Simulation summary

- yttrium aluminum garnet (Y3Al5O12), Ag substituting for Y: HSE emission FWHM at room temperature for electron capture in charge state -1 0.71 eV
- OH-terminated amorphous HfO2 (6.7 OH nm⁻²), surface Hf atom (bonded to 7 O; 2.6 Å below the adsorbate-free surface's top heavy atom) beside intact adsorbed Ta(NMe2)5, θ = 0.84 nm⁻²: PBEsol ΔSCF on r2SCAN+rVV10 geometries (remark: its lab check passed, but had no case like this; one small patch, and a learned potential made the glass; its calibration, in a metal, may not carry over; a bond of the surface opens; less sure for a transition metal in a compound) Hf 4f7/2 core-level binding energy (CLBE, from the surface's pre-adsorption vacuum level, aligned to one measured peak) 20.65 eV
- rock-salt-structured MgO with 2 Ti-for-Mg substitutions and 2 Mg vacancies among 16 formula units, most favorable arrangement found, cell and ions relaxed, space group C2/m, referred to pseudo-cubic axes a ≤ b ≤ c: DFT-LDA (remark: not checked against measurements) a-axis length 4.149 Å, lattice parameter b 4.150 Å, lattice constant c 4.205 Å, unit-cell volume per formula unit (V/Z) 18.10 Å^3, maximum angular distortion of the unit cell from 90° 0.8 °
- BP (space group #216), fully relaxed (111)[11-2] shear deformation: r²SCAN strain normal to the shear plane at 42% shear strain 1.4 %, strain normal to the shear plane at 45.5% shear strain 1.6 %, strain normal to the shear plane at 46.4% shear strain 1.9 %, strain normal to the shear plane at 47.2% shear strain 2.3 %
- scission of the In-O bond of In(OH)2(H2O)-OGa(OH)2(H2O) by H3PO4 in aqueous medium, with In(OH)2(H2O)-OGa(OH)2(H2O) a cluster model of an oxide of In, Ga, Zn or Sn such as IGZO or ITO, alternative path (not the lowest found) with the incoming ligand adding to the metal first, 3 extra explicit waters, 1 M etchant: r2SCAN-D4/SMD//B3LYP-D4 (remark: this method missed its lab check; the metal has fewer neighbors than in many solids, so may react far more easily than its film; the metal may hold too few waters; ωB97M-V's barriers on metals are below measured ones; forms with a further bridge, which can be much lower, were left out) Gibbs free energy of activation ΔG‡ at 25 °C for the greatest climb from the reactants or any previously reached minimum 38.4 kJ mol⁻¹
- amorphous indium zinc oxide with an atomic In:Zn ratio of 1:2, In atom (bonded to 5 O; to 6 O without the defect; 2.88 Å from the defect) at interstitial H (charge -1; as a hydroxyl; nearest metals Zn at 2.2 Å, Zn at 2.5 Å, Zn at 2.6 Å, In at 2.8 Å and In at 2.9 Å): LAK on r2SCAN geometries (remark: such values missed their lab check, which had only other elements; a learned potential made the glass; it may ionize in a larger cell; metals trap two of the electrons, and in HSE06 such forms are almost never as stable as charge +1) C_Q(¹¹⁵In) -230 MHz
- gaseous Ru(C6H6)(cod), name: (benzene)(1,5-cyclooctadiene)ruthenium: binary-encounter-Bethe (BEB) theory on G0W0 levels//ωB97X-D3(BJ) (remark: not checked against measurements) 8 eV total electron ionisation (EI) cross-section 0.655 Å², 10 eV total electron ionisation (EI) cross-section 2.69 Å², 12 eV total electron ionisation (EI) cross-section 5.41 Å², 15 eV total electron ionisation (EI) cross-section 11.0 Å², 20 eV total electron ionisation (EI) cross-section 20.8 Å², 30 eV total electron ionisation (EI) cross-section 34.3 Å²
- C (space group #227), pair made of substitutional Mg and substitutional Si, most favourable atomic arrangement for each defect charge: HSE lowest eigenvalue of the elastic dipole tensor in charge state 0 (positive for lattice expansion) 10.7 eV, middle principal value of the elastic dipole tensor P_ij at q = 0 (positive = expands the crystal) 60.8 eV, elastic dipole tensor, max. principal value (q = 0, > 0 for expansion) 60.8 eV